Calculated properties

gaseous MnI2⁺, quintet, cation of: manganese diiodide | r2SCAN-D4//ωB97X-D3(BJ) | electronic energy of the septet relative to the quintet 0.24 eV
non-crystalline SiO2 with 4.1 surface OH groups per square nanometer, reaction O-H* + SiHCl3 → O-SiHCl2* + HCl, 10 Pa gas pressure, 1.45 nm² cell | transition-state theory on r2SCAN+rVV10 (remark: this method missed its lab check on sticking probabilities; one patch of a glass that a learned potential made; the adsorbed and transition states count from slightly different forms of the surface; the reference surface relaxed to a lower form; the slab has a lower form) | log10 of the net rate per site in s⁻¹, ignoring competing reactions (150 °C) -3.7 | log10 of the net rate per site in s⁻¹, ignoring competing reactions (250 °C) -3.3 | log10 of the net rate per site in s⁻¹, ignoring competing reactions (350 °C) -3.0 | log10 of the net rate per site in s⁻¹, ignoring competing reactions (450 °C) -2.8
Si0.5Ge0.5(100)-(2×1), with one Cl on each dimer atom, reaction Cl* + Si2H6 → H* + SiH2(SiH3)Cl, 1.22 nm² cell | ωB97M-V//r2SCAN+rVV10 (remark: r2SCAN+rVV10 missed its lab check on barriers; a lower path may exist; a lower, reacted state exists; one random arrangement of the alloy) | activation barrier (from the adsorbed state) 1.51 eV
bond scission in a free C6F12O molecule to form CF3CFC(O)CF2CF3 and CF3, parent molecule: perfluoro(2-methyl-3-pentanone) | r2SCAN-D4//ωB97X-D3(BJ) (remark: not checked against measurements) | bond dissociation energy at 0 K 2.98 eV
polar o-phase (Pca21) Hf0.5Zr0.5O2 (011) film with 8 layers of metal ions and vacuum on both sides, polar axis c, Hf and Zr in alternate planes, in-plane lattice relaxed, with areas as cut, with 1 × (OH⁻ added on the positive face and H⁺ added on the negative face) per 37 Å² cell | r2SCAN+rVV10 (remark: not checked against measurements) | mean bond length of O bound to 2 cations (at the polarization's positive face) 1.99 Å | mean Bader charge of O bound to 2 cations (at the polarization's positive face) -1.26 e | mean bond length of O bound to 3 cations (at the polarization's positive face) 2.09 Å | mean Bader charge of O bound to 3 cations (at the polarization's positive face) -1.29 e | mean bond length of OH bound to 1 cation (at the polarization's positive face) 1.93 Å | mean Bader charge of OH bound to 1 cation (at the polarization's positive face) -0.64 e
conversion of adsorbed CH2CHC(O)CHCHC and adsorbed oxygen into adsorbed CH2CHC(O)CHCC and adsorbed OH on Rh(211) | rev-vdW-DF2 (remark: this method missed its lab check) | activation barrier from the separately adsorbed reactants 1.29 eV
single Br-for-Al substitution 4.4 Å under the mixed Al–Ir termination of IrAl(110) | rev-vdW-DF2 | height of Br above the clean surface's top atoms -4.25 Å | displacement of Br from the lattice site 0.14 Å | distance from Br to the nearest Ir 2.52 Å | distance from Br to the nearest Al 3.03 Å | Bader charge of Br -0.01 e | largest displacement of a host atom 0.13 Å
F + Tc system (two neutral atoms in free space), most stable electronic state found within the spin-unrestricted approach | scalar-relativistic r2SCAN | expectation value of S² (0.5 Å apart) 2.01 | expectation value of S² (0.6 Å apart) 0.00 | expectation value of S² (0.7 Å apart) 0.00 | expectation value of S² (0.8 Å apart) 0.00 | expectation value of S² (0.9 Å apart) 0.00 | expectation value of S² (1 Å apart) 0.00
reaction Si2H6* + F* → SiH3SiH2* + HF* on Ru/Si-terminated CsCl-type RuSi(110) | harmonic transition-state theory on rev-vdW-DF2 (remark: this method missed its lab check on barriers; an adsorbate has partly split) | log10 of the forward rate constant in s⁻¹ (200 °C, per site at unit coverages) -0.5 | log10 of the forward rate constant in s⁻¹ (300 °C, per site at unit coverages) 1.9 | log10 of the forward rate constant in s⁻¹ (400 °C, per site at unit coverages) 3.6
gaseous NiF⁺, triplet, cation of: nickel monofluoride | PBE0-D3(BJ)//ωB97X-D3(BJ) (remark: the singlet is spin-contaminated, so the true gap is probably about twice this) | electronic energy of the singlet relative to the triplet 0.55 eV
AlN(10-10), with one NH2 on each top Al and one H on each top N, band of the rock of CH3 bonded to C (mixed with the C-C stretch of CH3 bonded to C; N-C stretch of CH2 bonded to C and N; the 2nd highest in wavenumber of 3 such; 3 modes per cell) at the reacting site after the step N-H* + Hf(NEtMe)4 → N-Hf(NEtMe)3* + HNEtMe, 0.9 nm² cell | r2SCAN+rVV10 (remark: not checked against measurements; noisy force constants; the product may have lower forms) | infrared intensity (per cell, field normal to the surface) 2.5 km/mol
H abstraction from adsorbed BH2OC(CH3)(CHC(CH3)(O)), giving BHOC(CH3)(CHC(CH3)(O))* + H*, on Ru(10-15) | RPBE//rev-vdW-DF2 | activation barrier from the adsorbed reactant 0.06 eV | energy of the transition state relative to the gas-phase reactant -1.04 eV
pristine (110) facet of W, ordered monolayer of the carboxylic acid C12H24O2 (R-COOH → RCOO* + ½ H2, R = undecyl), 4.04 molecules/nm², 2 per cell | optB88-vdW on rev-vdW-DF2 geometries (remark: not checked against measurements) | reaction energy per molecule (from the uncoated surface and the gas, negative if favourable) -3.39 eV
Cl adsorbed on clean Pt(110), coverage 9.2 nm⁻², 0.87 nm² surface cell | RPBE//r2SCAN+rVV10 (remark: its electronic state is in doubt; r2SCAN+rVV10 missed its lab check on level shifts; r2SCAN+rVV10's magnetism here may be an artefact) | work function 6.33 eV | change in work function from the unmodified surface 1.21 eV
C + Ar system (two neutral atoms in free space), ΔE = E_pair − ΣE_atom, lowest electronic state identified | scalar-relativistic MP2 (remark: not checked against measurements) | interaction energy (1.4 Å apart) 4.326 eV | interaction energy (1.5 Å apart) 2.957 eV | interaction energy (1.6 Å apart) 2.072 eV | interaction energy (1.8 Å apart) 1.056 eV | interaction energy (2 Å apart) 0.529 eV | interaction energy (2.2 Å apart) 0.242 eV
dissociation step H2* → 2H* on the Si-terminated t-MoSi2(112) surface | RPBE//rev-vdW-DF2 | activation barrier from the adsorbed reactant 0.78 eV | energy of the transition state relative to the gas-phase reactant 0.80 eV
gas-phase dissociative ionization e⁻ + CH2=CMeCOOMe → CH3C(CH2)C(O)OCH2 + H⁺ + 2 e⁻, parent molecule: methyl methacrylate | r2SCAN-D4//ωB97X-D3(BJ) (remark: a structure keeps a stray imaginary mode) | thermochemical threshold energy at 0 K 17.54 eV
OH/H-terminated Ge(100)-(2×1) (one of each per dimer, all OH on the same side of the dimer row), band of the Hf-Cl stretch of Cl bonded to Hf (the higher in wavenumber of 2 such; one mode per cell) at the reacting site after the step O-H* + HfCl4 → O-HfCl3* + HCl, cell area 1.3 nm² | rev-vdW-DF2 (remark: the product may have lower forms) | harmonic wavenumber 368 cm-1
bare TiN (100) substrate, C atom (bonded to 2 H and 2 C; 3.2 Å above the adsorbate-free surface's top heavy atom) of intact adsorbed butanal, adsorbed at an areal density of 0.86/nm² | r2SCAN+rVV10 | bond length C-H 1.10 Å | shortest bond length C-C 1.52 Å | longest bond length C-C 1.53 Å
PtCl2(CO)2···SiF2 reactant complex on the gas-phase insertion pathway to Pt(SiClF2)Cl(CO)2, in the singlet electronic state | r2SCAN-D4//ωB97X-D3(BJ) (remark: not checked against measurements) | enthalpy at 298 K relative to the separated reactants -30.0 kJ/mol
Cr + Ag system (two neutral atoms in free space), ΔE = E_pair − ΣE_atom, lowest electronic state identified | scalar-relativistic CCSD(T) (remark: not checked against measurements) | interaction energy (0.7 Å apart) 564.7 eV | interaction energy (0.8 Å apart) 329.7 eV | interaction energy (0.9 Å apart) 201.7 eV | interaction energy (1 Å apart) 127.4 eV | interaction energy (1.1 Å apart) 82.23 eV | interaction energy (1.2 Å apart) 54.03 eV
InGaZnO4 (amorphous, quench rate = 3 K/ps), O atom (bonded to 1 In, 1 Ga and 1 Zn; 2.79 Å from the defect) at an O vacancy holding one H (charge +1; as H on metal; the missing O was bonded to 1 In, 1 Ga and 2 Zn; nearest metals Ga at 1.9 Å, Zn at 2.1 Å, Zn at 2.5 Å, In at 2.6 Å and Ga at 3.5 Å) | DFT-r2SCAN (remark: not checked against measurements; a learned potential made the glass; without the cell's charged background, about 0.2 eV higher per unit of positive charge; with the core hole its sign may differ) | initial-state O 1s binding-energy shift (relative to its element's mean in the defect-free film) -0.43 eV | initial-state O 1s binding-energy shift (relative to the same atom without the defect) -0.14 eV
otherwise H-terminated Si(001)-2×1, band of the rock of GeH3 bonded to Si (mixed with the motion of the slab's own bonds; 4 modes per cell) at the reacting site after the step Ge2H6(g) → GeH3* + GeH3* (at the two atoms of one dimer (bare Si and bare Si)), cell area 2.4 nm² | DFT-PBEsol (remark: the product may have lower forms) | harmonic wavenumber (intensity-weighted mean) 451 cm-1
aqueous cleavage of the Si-B bond of Si(OH)3-BH3⁻ (a cluster model of boron-doped silicon) by water, 3 additional explicit water molecules, pure water, direct pathway without an adduct | ωB97M-V/C-PCM//B3LYP-D4 (remark: this method missed its lab check) | Gibbs energy barrier at 25 °C (largest rise from the reactants or any minimum reached first) 137.2 kJ/mol | log10 of the Eyring rate per bond in s⁻¹ (25 °C, in pure water) -11.3